DFT-LDA gives a (001)-oriented CuTeSe surface in P213 (12.6 Å film) a DOS within ~0.2 eV of E_F of 0.641 states/eV per atom. hybrid DFT (HSE06) gives a (001) film of Mo-Co-Ni compound MoCoNi2 (about 8 Å thick ({0001} on the underlying hexagonal axes), with Ir for the outermost Co) a DOS within ~0.2 eV of E_F of 0.534 states/eV per atom. DFT (r2SCAN) gives the (110) surface of YTi2Ru3 in P4/mmm (8.8 Å film) (remark: doubtful) a DOS within ~0.2 eV of E_F of 0.833 states/eV per atom. DFT-LDA gives the Mg-Pd-Au compound Mg4PdAu2 in R-3m a DOS within ~0.2 eV of E_F of 0.323 states/eV per atom.